PBEsol gives HfGe3O8 (P2) a density of 7.328 g/cm³, a mean distance to the nearest neighbour of 1.878 Å, a lattice constant a of 4.546 Å, a lattice constant b of 5.348 Å, a lattice constant c of 4.894 Å and a β of the conventional cell of 92.91 °. PBE predicts that a 2D form of TaNbS2Se2 (-2% uniaxial strain along a shortest lattice vector) has a work function of 4.97 eV. PBE+SOC gives a 2D form of ZrSnSe4 (+1.6% biaxial strain in its plane) a work function of 5.86 eV. PET-OMAD-S+D3(BJ) (machine-learned potential) gives WMoS4 (P-6m2) (+1% uniaxial strain along [0001]) a lowest optical phonon at the zone centre (negative if imaginary) of 35.33 cm⁻¹.